tetragonal ordered Na0.5Li0.5GaTe2 in I-4, (100) surface plane, d_slab = 10.1 Å
functional: r2SCAN
ionization energy: 5.45 eV